Simulation summary

monoclinic K3ReCl2F6 in C2/m by HSE06 => theoretical E_gap 1.99 eV
monoclinic RbNaPaS3 in P2_1/m by r²SCAN+rVV10 => total magnetic moment per atom 0.17 μB/atom
orthorhombic ScMg5Pt6 in Cmmm by r2SCAN => V/N 15.8 Å^3/atom
AgBS2 in R3c by r²SCAN shifted to the HSE06 gap => direct absorption edge (α = 1 μm⁻¹) 3.08 eV, theoretical absorption threshold measured from the band-gap energy 0.05 eV, direct absorption edge (α = 10 μm⁻¹) 3.43 eV, 589 nm absorption coefficient due to k-conserving transitions 0.00 per μm, limiting efficiency of a 0.5-micrometre-thick solar cell based on the direct absorption spectrum 3.6 %
SrCaPbCl6 in P42nm by r²SCAN+rVV10 shifted to the HSE06 gap => ordinary index no at 589 nm (E ⊥ c) 1.78, index of refraction along c at a wavelength of 589 nm 1.82
monoclinic CrVF5 in C2/c by r²SCAN+U => d ln μ/d ln V of the magnetic moment μ 0.04, bulk modulus (K) 84.1 GPa
monoclinic FeNb4V3Se20 in Pm by r²SCAN+rVV10 => total magnetic moment per atom 0.20 μB/atom
MnCr2MoO8 in Cmmm by r²SCAN+U => mean Mn Bader volume 6.8 Å^3, mean Cr Bader volume 7.2 Å^3, mean Mo Bader volume 9.1 Å^3, mean O Bader volume 11.2 Å^3
rhombohedral Sc2MgZr in R3m by r2SCAN => Sc 3d PDOS at EF (states/eV/Sc atom) 0.86, Zr 4d PDOS at EF (states/eV/Zr atom) 0.77
orthorhombic LiPdF3 in Immm by r2SCAN => electron effective mass m* 1.90 m₀
HfZrPt6 in P63/mmc by r2SCAN => plasma energy 2.10 eV, RMS Fermi velocity 5.30 ×10⁵ m/s, resistivity–mean free path product (ρλ) 64.5 ×10⁻¹⁶ Ω m², minimum plasma frequency 1.90 eV, largest principal plasma frequency 2.44 eV, ρ × λ (best axis) 43.6 ×10⁻¹⁶ Ω m²
monoclinic La2CrO6 in C2/c by r2SCAN => bulk modulus 109 GPa
hexagonal TlLuS2 in P6_3/mmc by r²SCAN+rVV10 => electron effective mass m* 0.44 m₀
hexagonal Ba2La3Si7 in P-62m by r2SCAN => absolute value of eQV_zz/h at the lanthanum nucleus 10.0 MHz, highest-frequency La NQR line 2.11 MHz
monoclinic AgH2F3 in C2/c by r2SCAN => closest H–F contact distance 1.02 Å, closest Ag–F contact distance 2.43 Å
monoclinic TlCuUTe4 in P2_1/m by r²SCAN+rVV10 => U spin moment magnitude (with SOC) 1.87 Bohr magnetons
trigonal LaCrTeO6 in P-31c by r²SCAN+U shifted to the HSE06 gap => direct absorption edge (α = 1 μm⁻¹) 4.74 eV, theoretical absorption threshold measured from the band-gap energy 0.24 eV, direct absorption edge (α = 10 μm⁻¹) 5.08 eV, 589 nm absorption coefficient due to k-conserving transitions 0.00 per μm, limiting efficiency of a 0.5-micrometre-thick solar cell based on the direct absorption spectrum 0.0 %
tetragonal Mg5PdIn2 in I4/mmm by r2SCAN => mean Mg Bader volume 8.0 Å^3, mean Pd Bader volume 55.0 Å^3, mean In Bader volume 34.0 Å^3
triclinic PbMo2O5(SeO3)2 in P-1 by r²SCAN+rVV10 => bulk modulus 42 GPa
orthorhombic CsLi2Cl2F in Cmcm by r²SCAN+rVV10 => theoretical minimum direct energy gap 6.03 eV
orthorhombic La2SbS5Br in Pnma by r²SCAN shifted to the HSE06 gap => a-axis refractive index at 589 nm 2.77, refractive index nb at 589 nm 4.59, index of refraction along c at a wavelength of 589 nm 2.72
KNaHfO3 in C2/c by HSE06 => theoretical E_gap 5.23 eV
orthorhombic BaPt2Ge2 in Cmcm by r2SCAN => DOS at EF with SOC 0.27 per eV per atom
monoclinic Y2ZnSn in P2_1/m by r2SCAN => heat of formation -0.65 eV per atom